TaNb5N6 [R32, No. 155] was studied in PBE, where its E_f equals -1.17 eV/atom.

Pd6GeSi2 [P-62m] was studied in r2SCAN+rVV10 (remark: doubtful: it includes the strain energy of another functional's geometry), where its E_f equals -0.62 eV/atom.

B4N3P [R-3m, No. 166] was studied in PBE+D3 (remark: doubtful: it includes the strain energy of another functional's geometry), where its E_f equals -0.75 eV/atom.

PdSeS [Pca21, No. 29] was studied in r²SCAN (remark: doubtful: it includes the strain energy of another functional's geometry), where its E_f equals -0.32 eV/atom.

Within optB86b-vdW, TiSiO4 [P321] (remark: doubtful: it includes the strain energy of another functional's geometry) is found to have an E_f of -2.99 eV/atom.

MnCo3 [P4/mmm, No. 123] was studied in PBEsol, where its E_f equals 0.10 eV/atom.

Si5C4Ge [Imm2, No. 44] was studied in r²SCAN, where its E_f equals -0.04 eV/atom.

HgS [P63mc, No. 186] was studied in LDA, where its E_f equals -0.29 eV/atom. Experiment gives HgS (P3121) a formation enthalpy of -58.2 kJ/mol (298 K, red form).